According to r2SCAN+SOC, the point defect Li_{Pd} in monoclinic PdRh2MgB (P2/m, #10) (on 1 of 6 sublattice sites) (remark: doubtful: it includes the strain energy of another functional's geometry) has a substitutional energy of -0.02 eV.